Calculated properties

When single missing O atom in a stack of amorphous Al$_{2}$O$_{3}$ between two TiN(001) electrodes with 5.2 further O atoms per nm² (site in the amorphous Al$_{2}$O$_{3}$ film with 3 Al bonds, 3.9 Å from the electrode's outermost plane at interface 1, 8.6×10¹³ cm⁻²) is calculated with HSE06 (remark: one site in one model; not checked against measurements), the formation energy at the electrode's Fermi level (against O2 molecules) is 4.23 eV, the scavenging energy to move this site's O into the electrode (negative if favourable) (between the electrode's inner atoms) is 5.97 eV, the scavenging energy to move this site's O into the electrode (negative if favourable) (in a vacancy of N that the electrode already has) is -0.23 eV and the energy to move this site's O to the nearer interface (negative if favourable) is 2.22 eV.

When Fe on Al's site in α-Al2O3 [R-3c] (net spin 5 μB at charge 0 and 4 μB at charge -1) is calculated with DD-r2SCAN, the mass-weighted displacement ΔQ between the charge states (0/-1) is 1.11 amu^½ Å and the largest displacement of an atom between the charge states (0/-1) is 0.10 Å.